[vdW-DF-cx] Sc2NiGa, (110) film, about 9 Å thick (on the ordered crystal's own axes), with Pd for the outermost Ni: workfunction = 3.90 eV
[DFT (PBEsol)] LiTaO₃ (space group Cmcm): lattice parameter a = 6.589 Å, cell parameter along the b axis = 7.527 Å, c-axis lattice parameter = 5.635 Å
[r2SCAN+D4] Cs₅AuO₂Se (space group P4/mmm), neutral selenium-on-gold antisite (SeAu), 36-atom cell: net μ_spin per cell = 1 μ_B, maximum spin magnetic moment on a single atom = 0.259 μ_B
[hybrid DFT (HSE06)] Sr₂ZnAl₃ (space group Cm): density of states within about 0.4 eV of the Fermi energy = 0.365 states/eV per atom
[r2SCAN+D3(BJ)] In4Se3S (space group Pmm2): lattice parameter a = 3.986 Å, cell parameter along the b axis = 16.76 Å, c-axis lattice parameter = 6.899 Å
[optB86b-vdW] BaTiH₄ (space group R-3m), neutral hydrogen vacancy (VH) (9-fold site), 42-atom cell, from the pure elements (remark: doubtful: it includes the strain energy of another functional's geometry): ΔE_f = -0.40 eV
[mBEEF] ordered SnSe₀.₂₅S₀.₇₅ (space group Cm): median of the optical transition energies = 2.829 eV
[hybrid DFT (HSE06)] GdNiAl4Ge2 (space group R-3m): density of states within about 0.4 eV of the Fermi energy = 0.182 states/eV per atom, maximum spin magnetic moment on a single atom = 7.090 μ_B